gallium dangling bond back-bonded to three nitrogen atoms near the interface of SiO2 on polar Al0.25Ga0.75N faces, 0.6 Å into the Al0.25Ga0.75N from interface 1, the metal face, (0001), of Al0.25Ga0.75N against SiO2, total charge 0, reaction: among the atoms of Ga-H + HF, a step that breaks Ga-H and F-H and forms Al-F and H-H by r2SCAN+rVV10 (remark: one path at one site in one model; an end point may not be fully relaxed; not checked against measurements) => energy of the final state relative to the neutral passivated site alone and HF in the gas -1.44 eV
model-3 Si dangling bond (back-bonds: 2 Si, 1 O) near SiO2 on Si(001), 0.7 Å into the Si from interface 2, total charge 0, reaction: Si-H + HF → Si-F + H2 by HISS (remark: one path at one site in one model; an end point may not be fully relaxed; the products have a lower arrangement; not checked against measurements) => energy of the final state relative to the neutral passivated site alone and HF in the gas -0.01 eV
threefold-coordinated Ge with two Si and one Ge neighbours and an unpaired dangling bond, near SiO2 on relaxed Si0.5Ge0.5(001), 0.5 Å into the Si0.5Ge0.5 from interface 2, total charge 0, reaction: Ge-H + HF → Ge-F + H2 by RPBE (remark: one path at one site in one model; the products have a lower arrangement; not checked against measurements) => energy of the final state relative to the neutral passivated site alone and HF in the gas 0.89 eV